First-principles data

Calculations on Sc₂AlN₃ (P3̄m1, #164) (+2.4% uniaxial strain along [0001], other dimensions held) with PBE yield a mean electron effective mass of 0.32 electron masses.
With PBE, we obtain for Sn₂PbZrO₆ (Fm3̄m, #225) a mean electron effective mass of 0.26 electron masses.
Calculations on WMoSTe₃ (P3m1, #156) (-2% uniaxial strain along [11-20]) with LDA (remark: doubtful) yield a mean electron effective mass of 0.50 electron masses.
Calculations on a sheet of germanium phosphide (GeP) (-0.5% biaxial strain in its plane) with LDA yield a mean electron effective mass of 0.25 electron masses.
Calculations on Cd₂SSe (R3m, #160) (+1% biaxial strain in the (0001) plane) with PBE+D3 yield a mean electron effective mass of 0.08 electron masses.
With PBEsol, we obtain for aluminum arsenide (AlAs) (+1% biaxial strain in the (001) plane, other dimensions held) (remark: doubtful: the result may have an error that comes from the set-up or the analysis) a mean electron effective mass of 0.33 electron masses. Experimentally, unstrained AlAs (zincblende, F-43m) has an electron mass of 0.35 m_e (300 K).
Calculations on Al5P4As (R3m) with BLYP yield a mean electron effective mass of 0.35 electron masses.
Calculations on ScGaO₃ (C2/m, #12) with GLLB-SC yield a mean electron effective mass of 0.47 electron masses.
With PBEsol, we obtain for SnSi7C8 (R3m) a mean electron effective mass of 0.46 electron masses.
With LAK, we obtain for La2LuAl3O9 (Cmmm) (at 6 GPa) a mean electron effective mass of 0.52 electron masses.
Calculations on Lu3NbO7 (Cmcm) (on the lattice of La3NbO7) with PBE (remark: doubtful) yield a mean electron effective mass of 1.02 electron masses.
Calculations on H12CuSnN2O6 (P-1) (+3% biaxial strain in the (100) plane, other dimensions held) with PBEsol+D3 yield a mean electron effective mass of 3.40 electron masses.
Calculations on LaYH₆O₆ (P6̄, #174) (-1.2% biaxial strain in the (0001) plane) with MS2 yield a mean electron effective mass of 0.57 electron masses.
With SCAN, we obtain for Pb₈S₆SeTe (R3̄m, #166) (-1% uniaxial strain along [0001]) a mean electron effective mass of 0.16 electron masses.
With r²SCAN+rVV10, we obtain for Zr₂S₃Se (P3m1, #156) a mean electron effective mass of 0.66 electron masses.
Calculations on GaInO3 (R3c) with WC yield a mean electron effective mass of 0.16 electron masses.
Calculations on Mg₂TiGeO₆ (R3, #146) with AM05 yield a mean electron effective mass of 1.31 electron masses.
Calculations on Hf₂ZrSiO₈ (P4̄m2, #115) (on the lattice of Hf2ZrTiO8) with PBE yield a mean electron effective mass of 0.37 electron masses.
With PBEsol, we obtain for Ta₃NbO₁₀ (Cm, #8) (+1.5% biaxial strain in the (100) plane, other dimensions held) (remark: doubtful) a mean electron effective mass of 0.44 electron masses.
With GLLB-SC, we obtain for GaAlInB₅N₈ (Pm, #6) (-2.25% biaxial strain in the (001) plane, other dimensions held) a mean electron effective mass of 0.80 electron masses.
Calculations on CsTlGe₂Cl₆ (P4/mmm, #123) with PBE (remark: doubtful: the result may have an error that comes from the set-up or the analysis) yield a mean electron effective mass of 0.13 electron masses.
Calculations on ScAlSi₂O₇ (C2, #5) (+1.5% biaxial strain in the (100) plane, other dimensions held) with PBE yield a mean electron effective mass of 1.65 electron masses.
Calculations on BaPbHfZrO₆ (Pmmm, #47) with r²SCAN (remark: doubtful) yield a mean electron effective mass of 0.67 electron masses.
With PBE+D3, we obtain for GaLuO₃ (Cm, #8) (remark: doubtful: the cells may differ in a second way, such as a distortion that only some of them made, so their differences needn't come from the stated change) a mean electron effective mass of 0.33 electron masses.
With PBEsol, we obtain for yttrium platinum antimonide (YPtSb) (F4̄3m, #216) a mean electron effective mass of 0.05 electron masses.
With PBEsol, we obtain for Ba₂CaAs₂ (Cmc2₁, #36) a mean electron effective mass of 0.38 electron masses.
Calculations on CdIn₂Se₂Te₂ (C2, #5) (+1.5% uniaxial strain along [100]) with PBEsol+D3(BJ) yield a mean electron effective mass of 0.08 electron masses.
With LDA, we obtain for Pb₅ZnS₅Se (P2, #3) (remark: doubtful) a mean electron effective mass of 0.27 electron masses.
Calculations on a sheet of CdH₂O₂ with PBEsol yield a mean electron effective mass of 0.44 electron masses.
Calculations on Ga₂AlPAs₂ (P3m1, #156) with PBEsol yield a mean electron effective mass of 0.07 electron masses.
Calculations on W₄Se₃Te₅ (P3m1, #156) (+1.6% biaxial strain in the (0001) plane, other dimensions held) with rev-vdW-DF2 yield a mean electron effective mass of 0.52 electron masses.
Calculations on cubic perovskite barium titanate with WC yield a mean electron effective mass of 0.57 electron masses. Experiment gives BaTiO3 (phase not stated) an electron mass of 10 m_e (smallest effective mass, slightly oxygen-deficient).